Calculated properties

We ran MS-PBEl on Ti4Mn3Ru [Pmmm] and found that its V/N is 13.6 Å³ per atom.
When TaAg3SSe3 [R3m] is calculated with HSE06 hybrid DFT, the V/N is 30.6 Å³ per atom.
We ran r²SCAN+rVV10 on GeTe2 [P63mc] and found that its V/N is 27.3 Å³ per atom.
When Cu4NiCo2 [P1] is calculated with r2SCAN meta-GGA, the V/N is 11.2 Å³ per atom.